Calculated properties

Calculations on orthorhombic SmCrS₃ (101) [#62] (S-terminated, with Sm beneath) with DFT (r2SCAN) (remark: 4f levels left out) yield a tensile surface stress τ averaged over in-plane directions of 1.1 N/m.

With DFT (r2SCAN), we obtain for body-centered tetragonal indium (101) (In-terminated, with In beneath) a tensile surface stress τ averaged over in-plane directions of 1.1 N/m.